Computed values

## RuIr3Ni2Si3 [#156], substitutional aluminum impurity at the iridium site (AlIr) (next to 3 Ni, 1 Ru and 6 Si), 1 in every 12 substituted
DFT-r2SCAN results
lattice parameter along the a axis: 3.877 Å
lattice constant c: 9.892 Å
mean dopant-site bond length (CN = 10): 2.644 Å
lattice volume change on a per-atom basis: 0.549 %

## PtTe [#194]
DFT-PBEsol results
lattice parameter along the a axis: 4.221 Å
lattice constant c: 5.547 Å
density: 12.52 g/cm³
average nearest-neighbor distance ⟨dNN⟩: 2.789 Å
separation of the closest pair of atoms: 2.773 Å
measured: a = 4.138, c = 5.461 Å (NiAs type)